First-principles data

HI on O/Ru(0001) at an O precoverage of 11.8 atoms/nm² (1.02 nm² cell) was studied in rev-vdW-DF2, where its nearest surface Ru distance from adsorbate I equals 2.75 Å and its adsorbate I–H bond length equals 1.65 Å.

Within rev-vdW-DF2, CH3I adsorbed at the Ru/Si-terminated (110) face of CsCl-type RuSi is found to have a nearest surface Ru distance from adsorbate I of 2.73 Å, an adsorbate C–H bond length of 1.09 Å and an adsorbate C–I bond length of 2.17 Å.